When ZrTiSn intermetallic (P4/nmm) is calculated with PET-OMAD-S (machine-learned potential) (remark: without LO-TO splitting), the highest-frequency Γ mode without LO–TO splitting is 269 cm^-1.

We ran r2SCAN-L on ZrIr2Zn (Fm-3m) and found that its DOS near E<sub>F</sub> (about ±0.2 eV) is 0.122 states/eV per atom.

We ran HSE06 hybrid DFT on a Sb-for-Se substitution in CdZn<sub>5</sub>SeTe<sub>5</sub> (P3m1) (1/4 substitution) and found that its computed HOMO-LUMO gap is 0.000 eV.

When Ru substituting for Rh in Rh2Pd (I4/mmm) (1 in 18) is calculated with DFT (PBEsol), the ΔE<sub>sub</sub> is 0.0 eV.

We ran SCAN on TaNb<sub>2</sub>W<sub>3</sub>Al<sub>2</sub> intermetallic (C2) (remark: doubtful: it includes the strain energy of another functional's geometry) and found that its Ta<sub>3</sub>W<sub>3</sub>Al<sub>2</sub>–Nb<sub>3</sub>W<sub>3</sub>Al<sub>2</sub> mixing energy (R32 endmembers as reference) is 0.151 meV per atom.

When the (10-11) surface of magnesium manganese fluoride (MgMn<sub>2</sub>F<sub>6</sub>) (R-3) (film 9.2 angstroms in thickness) is calculated with HSE06 hybrid DFT, the ionization potential (IP) is 7.5 eV.

When the (100) surface of V<sub>7</sub>Rh intermetallic (I4/mmm) (film 6.3 angstroms in thickness) is calculated with DFT (PBEsol), the work function φ is 4.8 eV.

When ScHfZrAl<sub>3</sub> intermetallic (Imm2) is calculated with OFR2, the computed electronic band gap is 0.0 eV.

We ran r2SCAN meta-GGA on OsRuFe2P4 (Pm) and found that its average distance d<sub>avg</sub> from Ru to the 6 nearest atoms is 2.417 Å and its average distance d<sub>avg</sub> from Os to the 6 nearest atoms is 2.426 Å.

When ZrPd<sub>6</sub>Bi intermetallic (P4/mmm) is calculated with DFT-LDA, the DOS near E<sub>F</sub> (about ±0.4 eV) is 0.440 states/eV per atom.

We ran MACE-MPA-0 (machine-learned potential) on W<sub>2</sub>CoPt<sub>5</sub> intermetallic (Amm2) and found that its bulk modulus B is 290 GPa.

We ran DFT (PBEsol) on the (101) surface of SrNi<sub>4</sub>In<sub>2</sub> intermetallic (I4/mcm) (film 5.5 angstroms in thickness) and found that its surface energy γ is 1.2 J/m2.